Simulation summary

* interstitial O<sub>2</sub> in amorphous In-Zn-O (In:Zn = 1:1): HSE06 hybrid DFT (remark: a learned potential made the glass; not checked against measurements, and a related check on crystals missed) standard deviation of the defect transition level between charge states 0 and -2 across sites neighbouring voids 0.19 eV, standard deviation of the defect transition level between charge states 0 and -1 across sites neighbouring voids 0.30 eV